Pb2CuO4 (I4/mmm) by DFT (PBEsol) -> bulk modulus B0 135 GPa
Hf5ZrAuSn (Pmm2) by PET-OMat-S (machine-learned potential) -> bulk modulus B0 118 GPa
Ti2W3CN4 (P3m1) by DFT (PBEsol) -> bulk modulus B0 350 GPa
BaHOAt (C2/m) by PET-MAD-S 1.6 (machine-learned potential) -> bulk modulus B0 14 GPa
Hf4O (Pm-3m) by DFT (PBEsol) -> bulk modulus B0 149 GPa
Ta-Ru-Al compound TaRu5Al4 (P4/mmm) by DFT (PBEsol) -> bulk modulus B0 228 GPa
nickel zinc silicide NiZn2Si (I-4m2) by PET-OMat-S (machine-learned potential) -> bulk modulus B0 115 GPa
LaSc2NS2 (P-3m1) by DFT (PBEsol) -> bulk modulus B0 120 GPa
Ca-Rh-Pd compound Ca2Rh3Pd (R-3m) by PET-OMat-S (machine-learned potential) -> bulk modulus B0 116 GPa
NaIn3P2Te2 (P-4m2) by PET-MAD-S 1.6 (machine-learned potential) (remark: doubtful: the cell is unstable against strain in DFT) -> bulk modulus B0 39 GPa
In2Al5As4P3 (R3m) by DFT (PBEsol) -> bulk modulus B0 72 GPa
Li3ErBi2 (P-3m1) by PET-OMat-S (machine-learned potential) -> bulk modulus B0 38 GPa
barium lutetium selenide BaLu2Se3 (P-3m1) by DFT (r2SCAN) -> bulk modulus B0 67 GPa
tantalum titanium germanide TaTiGe (P-62m) by MACE-MPA-0 (machine-learned potential) -> bulk modulus B0 195 GPa
CuAlSTe (I212121) by DFT (PBEsol) -> bulk modulus B0 70 GPa
Ca4Te3O (Pm-3m) by SOGGA -> bulk modulus B0 45 GPa
PbAu2ZnGa (P3m1) by DFT (PBEsol) -> bulk modulus B0 69 GPa
silver gallium aluminum oxide Ag2GaAlO4 (P-3m1) by DFT (PBEsol) -> bulk modulus B0 163 GPa
NiSiP2 (P-4m2) by DFT-LDA -> bulk modulus B0 127 GPa
yttrium nickel zinc silicide YNiZnSi2 (I-4m2) by hybrid DFT (HSE06) -> bulk modulus B0 123 GPa
CuInGa4Te8 (P-42m) by PET-OMAD-S (machine-learned potential) -> bulk modulus B0 33 GPa
magnesium zinc oxide MgZn4O5 (I-4m2) by hybrid DFT (HSE06) -> bulk modulus B0 141 GPa
KNa2Au3BiSb (R3m) by DFT-LDA -> bulk modulus B0 35 GPa
Sb4S4I3Cl (Cm) by rVV10 -> bulk modulus B0 25 GPa